compound, symmetry, functional, mean atomic volume [Å³/atom]
monoclinic PdZr₂SeS₃, Pm, r2SCAN, 21.7
orthorhombic Ti₂MoB₄, Pmm2, r2SCAN, 9.5
NbMo2Al, Ama2, r2SCAN+rVV10, 15.8
tetragonal Sm₃Ta₂N₆, I4/mmm, r2SCAN, 14.3